r2SCAN+rVV10 predicts that a t-ZrO₂ (001) slab in vacuum (P42/nmc, 6 cation layers) (Miller indices referred to a 3.6 × 3.6 × 5.2 Å cell, 1 H₂O adsorbed per 26 Å² surface cell on each side) (remark: not checked against measurements; the film left that phase as it relaxed, and what it became depends on the search) has a mean effective coordination number CN_eff for cation plane 1 from the top surface and its counterpart from the bottom surface of 6.1, a mean effective coordination number CN_eff for cation plane 2 from the top surface and its counterpart from the bottom surface of 6.6 and a mean effective coordination number CN_eff for cation plane 3 from the top surface and its counterpart from the bottom surface of 6.7.